Calculated properties

loss of one H atom from adsorbed N2H4 to the Mo(110) surface, leaving NH2NH* and H*, at a fluorine precoverage of 10.7 atoms per nm², supercell area of 1.12 nm² by harmonic transition-state theory on r2SCAN+rVV10//rev-vdW-DF2 (remark: the same calculation in rev-vdW-DF2 missed its lab check on clean surfaces' barriers; the layer has a lower arrangement that the search missed; the layer rearranges into a higher form than its reference, and a lower one may exist; any barrier to entering the layer is left out) => log10 of the reaction probability per collision from the gas (300 °C, if the layer doesn't block it) 0.0
elementary reaction Ru(acac)3(ads) → Ru(CH3C(O)CHC(CH2)O)(acac)2(ads) + H(ads) on the Ru(0001) surface, acac: acetylacetonate by harmonic transition-state theory on rev-vdW-DF2 (remark: this method missed its lab check on barriers) => log10 of the reaction probability per collision from the gas (300 °C) 0.0